## Ca₂Pd₅Au₂In (P4/mbm)
DFT (r2SCAN) results
plasma frequency: 3.51 eV
rms Fermi velocity: 5.32 ×10⁵ m/s
resistivity times mean free path: 23.8 ×10⁻¹⁶ Ω m²
lowest plasma frequency: 2.66 eV
highest plasma frequency: 4.77 eV
resistivity times mean free path along best axis: 14.3 ×10⁻¹⁶ Ω m²

## Y₅CoAg₄ (P4/mmm)
DFT (r2SCAN) results
formation energy: -0.28 eV per atom

## Gd₃FeAlS₇ (P6₃)
DFT (r2SCAN) results
net magnetic moment: 0.58 μB per atom

## Y₂RhAs₂ (P6₃/mmc)
DFT (r2SCAN) results
nearest neighbours (Rh–As): 2.40 Å
nearest neighbours (Y–As): 2.93 Å